{"compound": "Rb6MgS4", "space_group": "P63mc", "method": "r2SCAN+rVV10", "formation energy [eV per atom]": -1.38}
{"compound": "Co4MnNb", "space_group": "F-43m", "method": "DFT-r2SCAN", "volume [Å³ per atom]": 12.4}
{"compound": "V2AlBa2F11", "space_group": "P32", "method": "r2SCAN+U", "bulk modulus [GPa]": 58}
{"compound": "In3RhMgSc", "space_group": "Pmma", "method": "DFT-r2SCAN", "formation energy [eV per atom]": -0.48}